First-principles data

## free-standing ZrO2 slab (parent phase: monoclinic P21/c, orientation: (001), cation layers: 6), -1.5% in-plane biaxial strain, unpassivated
LDA on r2SCAN+rVV10 geometries results
remark: not checked against measurements
surface energy (mean of both faces, relative to the equally strained crystal): 1.80 J m⁻²
energy with respect to strain-free monoclinic bulk (P21/c): 484.3 meV per cation
energy of the equally strained parent crystal relative to the unstrained bulk monoclinic (P21/c) phase: -2.4 meV per cation
absolute difference in E_vac between the top and bottom surfaces: 0.00 eV

## am-Ga2O3, nearest metal to an H on metal at an O vacancy holding two H (charge 0)
LAK ΔSCF on r2SCAN geometries results
remark: not checked against measurements; a learned potential made the glass
site-averaged Ga 2p CLS (8 Ga sites, site BE minus mean Ga BE in the defect-free film): 0.08 eV
lowest Ga 2p binding energy shift among 8 Ga sites with respect to the Ga average in the defect-free film: -0.37 eV
highest gallium 2p binding-energy shift among the 8 sites occupied by gallium, with that element's mean in the defect-free film taken as zero: 0.64 eV
Ga 2p binding energy shift scatter (1σ, 8 sites where the selected atom is Ga): 0.34 eV

## formation of [Rh(SiH2Cl)(acac)Cl] from [Rh(acac)] and SiH2Cl2 by gas-phase oxidative addition, acac: acetylacetonate
transition-state theory with Eckart tunneling on r2SCAN-D4//ωB97X-D3(BJ) results
remark: the same calculation in ωB97M-V missed its lab check on rates; in ωB97M-V at 300 °C it's limited by collisions, so only an upper bound; a ground state's spin is unsure; needs a change of spin, so may be far slower; overstated, as the saddle lies below the reactants; may be far slower at low pressure
log10 of the HPL rate coefficient (cm³ molecule⁻¹ s⁻¹) on the singlet PES at 100 °C: -9.6
log10 of the HPL rate coefficient (cm³ molecule⁻¹ s⁻¹) on the singlet PES at 200 °C: -9.5
log10 of the HPL rate coefficient (cm³ molecule⁻¹ s⁻¹) on the singlet PES at 300 °C: -9.5
log10 of the HPL rate coefficient (cm³ molecule⁻¹ s⁻¹) on the singlet PES at 400 °C: -9.4

## regular O atom near the interface of amorphous Al2O3 on cubic bixbyite (Ia3̄) In2O3(001), 5.2 Å into the amorphous Al2O3 from interface 1, total charge +1, reaction: among the atoms of O-H, a step that breaks Al-O, Al-O and O-H and forms In-O, Al-O, Al-O, Al-O and O-H
HISS + transition-state theory with a kT/h prefactor results
remark: one path at one site in one model; a more direct path may be much lower; not checked against measurements
log10 of the zero-point-energy-corrected forward reaction frequency in Hz (s⁻¹) at 125 °C: 4.1
log10 of the zero-point-energy-corrected forward reaction frequency in Hz (s⁻¹) at 400 °C: 8.0
log10 of the reverse-reaction rate per second with zero-point vibrational energy correction, 125 °C: -5.2
log10 of the reverse-reaction rate per second with zero-point vibrational energy correction, 400 °C: 2.4

## H-terminated Si(111), neutral Ge atom on Si's site, 1.15 nm² surface cell
RPBE//r2SCAN+rVV10 results
remark: r2SCAN+rVV10 missed its lab check
segregation energy from the eighth atomic layer to the top atomic layer (negative if favourable): 0.11 eV
segregation energy from the eighth atomic layer to the second atomic layer (negative if favourable): 0.00 eV
segregation energy from the eighth atomic layer to the third atomic layer (negative if favourable): 0.00 eV
segregation energy from the eighth atomic layer to the fourth atomic layer (negative if favourable): 0.00 eV

## amorphous InGaZnO4 (cooled at 3 K/ps), In atom (with a share of the trapped electrons; neighbours O at 2.13, 2.20, 2.23, 2.35 and 2.46 Å; nearest metal Ga at 2.72 Å; 3.21 Å from the defect) at interstitial H (charge -1; as a hydroxyl; nearest metals Ga at 2.6 Å, Ga at 2.6 Å, Zn at 3.1 Å, Zn at 3.1 Å and Zn at 3.2 Å)
HSE06 ΔSCF on r2SCAN geometries results
remark: not checked against measurements; a learned potential made the glass; metals trap two of the electrons, and in HSE06 such forms are almost never as stable as charge +1; includes a lasting rearrangement of the glass; without the cell's charged background, about 0.2 eV higher per unit of positive charge
In 3d XPS binding energy shift vs. the mean over In atoms in the defect-free film: -0.34 eV

## β-Si3N4(0001) slab terminated by 6.0 NH2 and 6.0 NH per square nanometer of surface, O atom (in C4H10AlO; bonded to C and Al; accepting 3 H bonds from N) of the adsorbed product of the step N-H* + AlMe2(OiPr) → N-AlMe(OiPr)* + CH4, 0.67 nm⁻² coverage
r2SCAN ΔSCF on r2SCAN+rVV10 geometries results
remark: its lab check passed, but had no case like this; the product may have lower forms
O 1s BE (vs. E_vac of the adsorbate-free surface, one-point calibration to experiment): 534.76 eV

## SeOF3⁻(g) → SeF3⁻(g) + O(g)
ωB97M-V//ωB97X-D3(BJ) results
remark: not checked against measurements
0 K dissociation energy: 4.53 eV

## amorphous Hf0.5Zr0.5O2 on amorphous SiO2, O atom (bonded to 2 Zr at 2.05 to 2.37 Å and 2 Hf at 2.17 to 2.30 Å; 5.6 Å into the amorphous Hf0.5Zr0.5O2 from the interface) in a stack
HSE06 ΔSCF results
remark: atoms' shifts narrowly missed their lab check; one small model of the interface
oxygen 1s binding energy minus its average over the interior of the amorphous Hf0.5Zr0.5O2 layer: -0.04 eV

## CH3F adsorbed on the (110) facet of Mo3Si with Si as the terminating layer
rev-vdW-DF2 results
shortest interfacial F–Mo bond, adsorbate F to surface Mo: 2.56 angstrom
C–H bond distance in the adsorbate: 1.10 angstrom
C–F bond distance in the adsorbate: 1.42 angstrom

## transfer of one hydrogen atom from adsorbed MoO2(NH3)Br to the Mo/N-terminated β-Mo2N(001) surface to leave adsorbed MoO2(NH2)Br
harmonic transition-state theory on rev-vdW-DF2 results
remark: this method missed its lab check on barriers
log10(k1/s⁻¹), forward step, T = 200 °C: 8.3
log10(k1/s⁻¹), forward step, T = 300 °C: 9.0
log10(k1/s⁻¹), forward step, T = 400 °C: 9.4
log10 of the reverse reaction rate per site in s⁻¹ at unit coverages and 300 °C: -1.2

## gaseous GeH3(NMe2)⁺, doublet, cation of: (dimethylamino)germane
ωB97X-D3(BJ) results
center–ligand internuclear distance R(Ge–H): 1.524 angstrom
interatomic distance d(Ge-N): 1.955 angstrom
smallest H–Ge–H valence angle: 115 deg
widest H–Ge–H angle: 116 deg
θ_min(H–Ge–N): 102 deg
largest angle subtended at Ge by H and N: 103 deg